Computed values

We ran LDA on FeAl₃La₄O₁₂ [Im3̄m] ((001) plane strained biaxially by -1.2%) and found that its magnetic moment is 0.25 μB per atom.